Simulation summary

Task: estimate the r2SCAN+rVV10//rev-vdW-DF2 result for SiHCH3 adsorbed on Co/Si-terminated CoSi2(110) (remark: the same calculation in rev-vdW-DF2 missed its lab check).
Answer: formation energy referenced to gas-phase CH<sub>4</sub>, SiH<sub>4</sub> and H<sub>2</sub> -0.83 eV

Q: What does HSE give for substitutional N on the O site in amorphous Ga-Zn-O (Ga:Zn = 1:1) (O site originally coordinated by Ga (1.80 Å) and two Zn (1.85, 1.96 Å), E<sub>F</sub> at the CBM, referenced to ½N<sub>2</sub> and ½O<sub>2</sub>) (remark: a learned potential made the glass; not checked against measurements, and a related check on crystals missed; one site in one model)?
A: The energy of formation for charge state +1 is 6.12 eV and the energy of formation for charge state -1 is 3.60 eV.

Task: estimate the optB88-vdW//rev-vdW-DF2 result for CHC(C)O on Mo(110) (remark: the same calculation in rev-vdW-DF2 missed its lab check).
Answer: formation energy referenced to gas-phase CH<sub>4</sub>, H<sub>2</sub>O and H<sub>2</sub> 2.95 eV

Task: estimate the HSE result for oxygen vacancy near the a-HfO<sub>2</sub>/a-InGaZn<sub>4</sub>O<sub>7</sub> interface (interface 1, depth 0.6 Å into a-InGaZn<sub>4</sub>O<sub>7</sub>, CN(Ga) = 1, CN(Hf) = 1, CN(Zn) = 1, Fermi energy at the a-InGaZn<sub>4</sub>O<sub>7</sub> VBM, molecular O<sub>2</sub> as reference) (remark: one site in one model; not checked against measurements).
Answer: formation energy for a defect charge of 0 4.61 eV

Q: What does DD-PBE0 give for a substitutional fluorine impurity (F_O) in amorphous In-Ga-Zn-O of composition In:Ga:Zn = 2:2:1 (O site, pre-defect bonds 1.83/1.87 Å to Ga and 2.19 Å to In, E<sub>F</sub> = E<sub>C</sub>, vs. ½F<sub>2</sub> and ½O<sub>2</sub>) (remark: a learned potential made the glass; not checked against measurements; one site in one model)?
A: The energy of formation for charge state +1 is -0.21 eV and the energy of formation for charge state -1 is 0.19 eV.

Q: What does r2SCAN+rVV10//rev-vdW-DF2 give for Al(CH3)2ClF adsorbed on Al-terminated RuAl(100) (remark: the same calculation in rev-vdW-DF2 missed its lab check)?
A: The formation energy relative to Al(s), CH<sub>4</sub>(g), HCl(g), HF(g) and H<sub>2</sub>(g) is -4.04 eV.

Task: estimate the rev-vdW-DF2 result for surface-bound TaH<sub>2</sub> on silicon-terminated TaSi<sub>2</sub>(10-12) (remark: this method missed its lab check; the surface itself rearranges).
Answer: formation energy referenced to solid tantalum and H<sub>2</sub> gas -0.26 eV

Q: What does r2SCAN+rVV10//rev-vdW-DF2 give for Ti(cyclo[CCHCHCHCHCH])(C6H6) adsorbed on N/Ti-terminated TiN(100) (remark: the same calculation in rev-vdW-DF2 missed its lab check)?
A: The E<sub>form</sub> (ref. Ti(s), CH<sub>4</sub>(g), H<sub>2</sub>(g)) is 12.94 eV.

Task: estimate the r2SCAN+rVV10//rev-vdW-DF2 result for C2H5 adsorbed on Ir(211) (remark: the same calculation in rev-vdW-DF2 missed its lab check).
Answer: E<sub>form</sub> using CH<sub>4</sub> gas and H<sub>2</sub> gas as references 0.21 eV

Q: What does r2SCAN+rVV10//rev-vdW-DF2 give for PF on the mixed nickel/silicon-terminated NiSi (111) surface (remark: the same calculation in rev-vdW-DF2 missed its lab check)?
A: The formation energy referenced to gas-phase HF, PH<sub>3</sub> and H<sub>2</sub> is -1.37 eV.

Q: What does r2SCAN+rVV10//rev-vdW-DF2 give for CH<sub>2</sub>CHCCH<sub>2</sub>O on Ru(10-11) (remark: the same calculation in rev-vdW-DF2 missed its lab check)?
A: The formation energy referenced to gas-phase CH<sub>4</sub>, H<sub>2</sub>O and H<sub>2</sub> is 2.58 eV.

Task: estimate the RPBE//rev-vdW-DF2 result for surface-bound SiCl<sub>2</sub>CH<sub>3</sub> on silicon-terminated Mo<sub>3</sub>Si(110) (remark: the same calculation in rev-vdW-DF2 missed its lab check).
Answer: ΔE<sub>form</sub> (ref. CH<sub>4</sub>(g), SiH<sub>4</sub>(g), HCl(g), H<sub>2</sub>(g)) -1.48 eV

Task: estimate the rev-vdW-DF2 result for CHCO adsorbed on W(110) (remark: this method missed its lab check).
Answer: formation energy referenced to gas-phase CH<sub>4</sub>, H<sub>2</sub>O and H<sub>2</sub> 0.89 eV

Task: estimate the HSE06 (relaxed in HSE06) result for interstitial O in amorphous In-Ga-Zn oxide (In:Ga:Zn = 4:1:1) (at a site where it rests at charge 0 as a peroxide ion, with O bonded to Zn at 2.08 Å, In at 2.16 Å, and O bonded to In at 2.18 Å, In at 2.31 Å, Zn at 2.36 Å, Fermi level at the conduction band minimum, against ½O2) (remark: a learned potential made the glass; not checked against measurements, and a related check on crystals missed; one site in one model).
Answer: energy of formation for charge state 0 0.63 eV, energy of formation for charge state -1 0.55 eV and energy of formation for charge state -2 -0.40 eV

Task: estimate the rev-vdW-DF2 result for PF<sub>2</sub> on Si-terminated MnP-type RhSi(011), axes b < a < c (remark: this method missed its lab check).
Answer: formation energy referenced to gas-phase HF, PH<sub>3</sub> and H<sub>2</sub> -1.83 eV

Q: What does HSE give for the nitrogen-on-oxygen substitutional defect in InGaZnO<sub>4</sub> (amorphous, 270 K/ps cooling) (O site originally coordinated by Ga (1.82 Å) and two In (2.14, 2.32 Å), E<sub>F</sub> at the CBM, referenced to ½N<sub>2</sub> and ½O<sub>2</sub>) (remark: a learned potential made the glass; not checked against measurements, and a related check on crystals missed; one site in one model)?
A: The energy of formation for charge state +1 is 4.76 eV and the energy of formation for charge state -1 is 3.59 eV.

Q: What does optB88-vdW//rev-vdW-DF2 give for PF on Pt(111) (remark: the same calculation in rev-vdW-DF2 missed its lab check)?
A: The formation energy referenced to gas-phase HF, PH<sub>3</sub> and H<sub>2</sub> is -2.66 eV.

Q: What does optB88-vdW//rev-vdW-DF2 give for CH<sub>3</sub>CHCH on Co(0001) (remark: the same calculation in rev-vdW-DF2 missed its lab check)?
A: The E<sub>form</sub> using CH<sub>4</sub> gas and H<sub>2</sub> gas as references is 2.27 eV.

Q: What does r2SCAN+rVV10//rev-vdW-DF2 give for AlH(CH<sub>3</sub>)<sub>2</sub>Cl on the mixed aluminum/iridium-terminated IrAl (110) surface (remark: the same calculation in rev-vdW-DF2 missed its lab check; a bond is so stretched that an adsorbate may be little more than its pieces)?
A: The E<sub>form</sub> using solid Al and CH<sub>4</sub>, HCl and H<sub>2</sub> gases as references is -2.68 eV.

Q: What does HISS give for interstitial hydrogen in amorphous indium gallium zinc oxide (In:Ga:Zn = 2:3:1) (averaged over sites, Fermi level at E<sub>C</sub>, chemical potential from ½H<sub>2</sub>) (remark: a learned potential made the glass; not checked against measurements; some of its traps are shallow in r2SCAN, and may ionise in a larger cell)?
A: The energy of formation for charge state -1 is 0.25 eV.

Task: estimate the HSE result for interstitial H near the GeO<sub>2</sub>/Ge(001) interface (2.4 Å into the amorphous GeO2 from interface 1, bonded to 1 O at charge +1, bonded to 1 O at charge -1, Fermi level at the VBM of Ge, against H2 molecules) (remark: one site in one model; its depth differs with its charge; not checked against measurements).
Answer: formation energy for a defect charge of +1 -0.16 eV

Q: What does r²SCAN give for one absorbed water molecule (undissociated or split into a hydroxyl pair) in an amorphous oxide with cation ratio In:Ga:Zn = 10:1:1 (mean over sites beside voids, Fermi level at the conduction band minimum, against water vapour) (remark: a learned potential made the glass; not checked against measurements, and a related check on crystals missed; without dispersion)?
A: The formation energy (charge 0, as two hydroxyls) is -1.53 eV and the formation energy (charge 0, as a whole molecule) is -0.77 eV.

Task: estimate the r2SCAN+rVV10//rev-vdW-DF2 result for COH adsorbed on Si-terminated hexagonal MoSi2(10-11) (remark: the same calculation in rev-vdW-DF2 missed its lab check).
Answer: formation energy referenced to gas-phase CH<sub>4</sub>, H<sub>2</sub>O and H<sub>2</sub> 2.08 eV

Task: estimate the DD-PBE0 result for amorphous In<sub>2</sub>O<sub>3</sub> containing an O_i defect (at a site where it rests at charge 0 as a peroxide ion, with O bonded to In at 2.13 Å, In at 2.32 Å, and O bonded to In at 2.18 Å, In at 2.20 Å, In at 2.47 Å, Fermi level at the conduction band minimum, against ½O2) (remark: a learned potential made the glass; not checked against measurements, and a related check on crystals missed; a single hole may be bound too weakly; one site in one model).
Answer: energy of formation for charge state -1 -0.18 eV